dielectric-dependent range-separated hybrid r2SCAN run on Si interstitial within a freestanding 2H-WSe₂ monolayer (remark: the same atoms are lower as another defect; such values missed their lab check) finished: (+/0) level relative to the valence band maximum = 0.27 eV, (+/0) level's depth below the conduction band minimum = 2.31 eV, defect level ε(+1/0) with respect to the vacuum level = -5.50 eV, (0/-) level relative to the valence band maximum = 2.65 eV, (0/-) level's depth below the conduction band minimum = -0.08 eV, defect level ε(0/-1) with respect to the vacuum level = -3.11 eV
HSE06 hybrid DFT run on diamond cubic elemental silicon (Fd3̄m, No. 227), F interstitial neighboring a substitutional As atom, charge +1, spin 1/2, about Cs symmetry, nucleus: Si with 4 Si at 2.32 to 2.35 Å, 2.32 Å from the atom with the most spin, mean of 2 alike (remark: this charge is never the stable one; probably depends on the cell's size) finished: local spin population from Voronoi analysis = 0.040 electrons, PAW-sphere s spin population of the atom = 0.004 electrons, atomic p spin population ρ_p (PAW sphere) = 0.006 electrons, atomic d spin population ρ_d (PAW sphere) = 0.003 electrons
r2SCAN meta-GGA run on amorphous InGaZnO4 of low density (4.75 g/cm³), Ga atom (bonded to 4 O; 2.58 Å from the defect) at an O vacancy (charge +2; the missing O was bonded to 1 In and 2 Ga; nearest metals In at 2.5 Å, Ga at 2.6 Å, Ga at 2.8 Å, Zn at 3.3 Å and Zn at 3.3 Å) (remark: such values missed their lab check; a learned potential made the glass) finished: NQCC C_Q for Ga-71 = 27.0 MHz, EFG asymmetry parameter η = 0.58
ωB97M-V//ωB97X-D3(BJ) run on the gas-phase dissociation Ir(MeCp)(C2H4)⁻ → Ir(MeCp)⁻ + C2H4 (remark: not checked against measurements) finished: dissociation energy at 0 K = 2.72 eV